Formula	System	Method	Remark	ΔEB(O 1s) with respect to the pristine-film O average [eV]
amorphous InGaZnO4 with a low mass density of 5.53 g cm⁻³	O atom (neighbours Ga at 1.81 Å (which has 4 O), Zn at 2.11 Å (4 O), In at 2.24 Å (4 O), In at 2.49 Å (5 O); 2.14 Å from the defect) at an O vacancy (charge +2; the missing O was bonded to 2 In and 1 Ga; nearest metals In at 2.2 Å, Ga at 2.3 Å, In at 2.4 Å, In at 3.3 Å and Ga at 3.6 Å)	r²SCAN ΔSCF	not checked against measurements; a learned potential made the glass; without the cell's charged background, about 0.2 eV higher per unit of positive charge	0.94